Simulation summary

r²SCAN+rVV10 run on C12H12BIN8Pb (P-1) finished: 45 component of the elastic stiffness tensor in Voigt notation = -0.3 GPa, 46 component of the elastic stiffness tensor in Voigt notation = 0.1 GPa, 56 component of the elastic stiffness tensor in Voigt notation = 0.3 GPa
r²SCAN+rVV10 run on NH4HF2 (Pmna) finished: 11 component of the elastic stiffness tensor in Voigt notation = 49.7 GPa, 12 component of the elastic stiffness tensor in Voigt notation = 18.8 GPa, 13 component of the elastic stiffness tensor in Voigt notation = 22.9 GPa, 22 component of the elastic stiffness tensor in Voigt notation = 34.6 GPa, 23 component of the elastic stiffness tensor in Voigt notation = 24.0 GPa, 33 component of the elastic stiffness tensor in Voigt notation = 53.6 GPa
r²SCAN run on RuSi4P4 (P1) finished: 44 component of the elastic stiffness tensor in Voigt notation = 92.7 GPa, 55 component of the elastic stiffness tensor in Voigt notation = 125 GPa, 66 component of the elastic stiffness tensor in Voigt notation = 111 GPa, 14 component of the elastic stiffness tensor in Voigt notation = -7.3 GPa, 15 component of the elastic stiffness tensor in Voigt notation = 6.8 GPa, 16 component of the elastic stiffness tensor in Voigt notation = 9.3 GPa
r²SCAN run on Y8As4PS3 (R-3m) finished: 11 component of the elastic stiffness tensor in Voigt notation = 164 GPa, 12 component of the elastic stiffness tensor in Voigt notation = 43.2 GPa, 13 component of the elastic stiffness tensor in Voigt notation = 57.6 GPa, 33 component of the elastic stiffness tensor in Voigt notation = 147 GPa, 44 component of the elastic stiffness tensor in Voigt notation = 75.6 GPa, 14 component of the elastic stiffness tensor in Voigt notation = -20.1 GPa